DFT results

[harmonic transition-state theory on rev-vdW-DF2] reaction Ru(C2H5)Cp(CO)2* → RuCp(CO)2* + C2H5* on Ru(0001) precovered with 1.3 (Cp) per nm², lateral cell area: 1.59 nm² (remark: this method missed its lab check on clean surfaces' barriers; may be too fast, as any rise to the separated fragments isn't counted): log10 of the forward rate constant in s⁻¹ (200 °C) = 8.9, log10 of the forward rate constant in s⁻¹ (300 °C) = 9.6, log10 of the forward rate constant in s⁻¹ (400 °C) = 10.0, log10 of the reaction probability per collision from the gas (300 °C, if the layer doesn't block it) = 0.0